First-principles data

* Li-Cr-Ru compound LiCrRu2 (Fm-3m, No. 225), (110)-oriented surface, 8.2 Å film: MACE-MPA-0 (machine-learned potential) surface energy per unit area 1.78 J m⁻²
* Ru-Al compound RuAl2 (I4/mmm, No. 139), (110)-oriented surface, 4.5 Å film: DFT (PBE) surface energy per unit area 1.75 J m⁻²